beta-Ga2O3 [C2/m], C on O's site next to Ge on Ga's site, in its lowest form at each charge / DD-r2SCAN (remark: not checked against measurements) / lowest principal value of the elastic dipole (positive if it expands the crystal) (charge -1, Fermi level at the valence band top): 7.0 eV / middle principal value of the elastic dipole (positive if it expands the crystal) (charge -1, Fermi level at the valence band top): 8.9 eV / highest principal value of the elastic dipole (positive if it expands the crystal) (charge -1, Fermi level at the valence band top): 11.4 eV
Si(111), with one F on each top Si atom, Cl atom (in C2H6AlCl; bonded to Al, and to Si of the surface) of reacted AlMe2Cl (turned into C2H6AlClF (with F from the slab, on Si)), coverage 0.87 per nm² / r2SCAN on r2SCAN+rVV10 geometries (remark: an idealized termination; other products may be lower) / Bader charge of Cl (ground state): -0.76 e / Bader charge of Cl (with the core hole, counting its charge): -0.06 e / adsorbate's gain of Bader electrons with the core hole (which overstates the charge transfer): 0.24
bare Ru(0001) surface, band of the up-and-down vibration of H bonded to three Ru (one mode per cell) at the reacting site after the step Pt(MeCp)Me3 → C9H15Pt* + H* (Pt(MeCp)Me3 dissociates at a C-H bond of the ring's methyl), 1.0 nm² supercell / r2SCAN+rVV10 (remark: such values missed their lab check in r2SCAN+rVV10; the product may have lower forms) / harmonic wavenumber: 1106 cm-1 / harmonic wavenumber with D in place of H: 782 cm-1
hexagonal lanthanum sesquioxide [P-3m1, no. 164], Si_La-F_O associate, charge +2, at a 6-fold site of O, Cs symmetry, atom: the defect's Si, with 4 O as neighbours / r2SCAN meta-GGA / on-site force constant (stiffest axis, with all other atoms held): 43.0 eV/Å² / on-site force constant (middle axis, with all other atoms held): 42.7 eV/Å² / on-site force constant (softest axis, with all other atoms held): 33.9 eV/Å²